Calculated properties

r²SCAN+rVV10 predicts that wurtzite Al0.75Sc0.25N with Si on 6.25% of the cation sites and compensating vacancies on 2.08% of the cation sites (stress-free, one quasi-random Al32Sc12Si3N48 cell) has a density of 3.349 g/cm³, an effective polar phonon frequency (perpendicular to c) of 617 cm-1 and an effective polar phonon frequency (along c) of 511 cm-1.
r²SCAN+rVV10 gives the reaction Si-H + HF → Si-F + H2 of one molecule with one Si-H bond in a-SiCN:H (21 at.% H, Si46N32C26H28) (lowest found in a search over such bonds) (remark: barely checked against measurements; the glass is a bond-switching model; this glass's gap and easiest reactions may be those of defects; probably about 0.2 eV too low, to judge by coupled cluster on molecules; a higher saddle may lie on the way) a transition-state energy (relative to the free gas and the empty glass) of 0.26 eV.
PBEsol (partly with r²SCAN force constants) + T-matrix and Boltzmann transport predicts that scandium on the zinc site (Sc_Zn) in zincite (ZnO) (charge +1, no free-carrier scattering, 1e20 defects/cm³) (remark: the same calculation in r2SCAN missed its lab check on dopants that give free carriers) has a mean phonon-defect scattering rate from the mass change alone (1.5 THz) of 0.093 ns⁻¹, a mean phonon-defect scattering rate from the mass change alone (2 THz) of 0.32 ns⁻¹, a mean phonon-defect scattering rate from the mass change alone (3 THz) of 4.0 ns⁻¹ and a mean phonon-defect scattering rate from the mass change alone (4 THz) of 9.2 ns⁻¹.
PBE0-D3(BJ)/SMD//B3LYP-D4 gives the aqueous cleavage of the Si-N bond of Si(OH)2-NH in the ring Si(OH)2NH(SiH2NH) (a cluster model of silicon nitride) by F⁻ (3 further explicit waters, etchant at 1 mol/L, associative path) (remark: this method missed its lab check; the change with temperature is unreliable; ωB97M-V's Si-N barriers are far below those from measured etch rates) a log10 of the Eyring rate per bond in s⁻¹ (80 °C, 1 mol/L of etchant) of 5.6.
PBEsol ΔSCF on r²SCAN+rVV10 geometries gives a Cl atom (bonded to Si; accepting an H bond from O; one of 2 alike) of intact adsorbed SiCl2 on hydroxylated α-Al2O3(0001), with 15.3 bridging OH per nm² (coverage 0.73 per nm²) (remark: its lab check passed, but had no case like this) a core-level Cl 2p3/2 binding energy (from the vacuum level of the adsorbate-free surface, calibrated to one measured line) of 203.23 eV.
ωB97M-V/C-PCM//B3LYP-D4 gives Si–Si bond oxidation by H2O2 in water at a SiH(OH)-Si edge site of the H-capped Si10 cage cluster modeling Si(100) (3 further explicit waters, etchant at 1 mol/L, multistep oxidation) (remark: this method missed its lab check; in ωB97M-V/SMD it lies below a neighboring minimum, so is no barrier from that side) a Gibbs energy of the first transition state relative to the separated reactants (Si-O forms and H transfer, 25 °C) of 72.0 kJ/mol.
HSE06//r²SCAN+rVV10 gives initially unpassivated, dimerized silicon (100) in the buckled p(2×2) structure, after adsorbing 1.7 fluorine atoms per nm² (1.18 nm² cell) (remark: r2SCAN+rVV10 missed its lab check on level shifts) a highest occupied level of the slab (relative to vacuum) of -5.83 eV and a lowest unoccupied level of the slab (relative to vacuum) of -4.93 eV.
HSE06 on r²SCAN+rVV10 geometries gives Ce-substituted Pca2₁ ZrO2, 25% of cation sites (stress-free, one quasi-random Zr24Ce8O64 cell, uniform polarization reversal through the tetragonal structure) (remark: the polar phase is strongly distorted) a calculated band gap (at the transition state) of 3.83 eV.
r²SCAN+rVV10 on rescaled PBEsol geometries predicts that the type A step (close-packed edge, {100}-type riser) between (111) terraces of Ir (Fm-3m) (unreconstructed, one layer high) (remark: this method missed its lab check) has a ratio of step energies (this one's per length to that of the B step (close-packed, with a triangular microfacet)) of 1.14 and a step formation energy per length (extrapolated to an isolated step from terraces 6.3 to 13.3 Å wide) of 265.7 meV/Å.
PBEsol + Landauer transport gives Mn at the Σ5 (310)[001] symmetric tilt grain boundary in fcc Rh (substituting for Rh, 4.38 solute atoms per nm²) (remark: the same calculation in r2SCAN missed its lab check on pure metals' clean boundaries; the solute changed the boundary's structure; what a magnetic solute adds depends strongly on the functional; may not be converged) a specific resistance added to the clean boundary's of 0.022 fΩ m², a specific resistance of 0.565 fΩ m², a mean electron reflection probability of 57.0 % and a Landauer conductance per area of 1.010 ×10¹⁵ S/m².
LDA on r²SCAN+rVV10 geometries predicts that a freestanding MgO thin film with (210) surfaces and 16 cation layers derived from the Fm-3m rocksalt structure (2×1 cell, with 2 HF taken up on each face per 39 Å² cell) (remark: not checked against measurements) has a surface energy (mean of both faces, relative to the crystal and free HF at 0 K) of -0.38 J/m2, an energy relative to the bulk rock salt (Fm-3m) phase and free HF at 0 K of -58.0 meV per cation and an energy change from the bare film (per HF taken up, negative if favorable) of -2.836 eV.
r²SCAN-D4//PBE0-D3(BJ) gives the gas-phase reaction Ge(NEtMe)4 + HF → GeF(NEtMe)3 + HNEtMe (remark: not checked against measurements) a reaction enthalpy at 298 K of -65.0 kJ/mol.